Computed values

compound & space group & system & functional & remark & density of states within about 0.2 eV of the Fermi level [states/eV per atom] & spin polarisation near the Fermi level [%] & largest spin moment on one atom [μB] & energy relative to the unstrained cell [meV/atom] \\
\hline
Rh5PtNi4 & P3m1 & -3.6% uniaxial strain along [0001], other dimensions held & DFT-HSE06 & doubtful: the cells may be in different spin or electronic states, so their differences needn't come from the stated change & 0.471 & 5.69 & 1.234 & 18.44 \\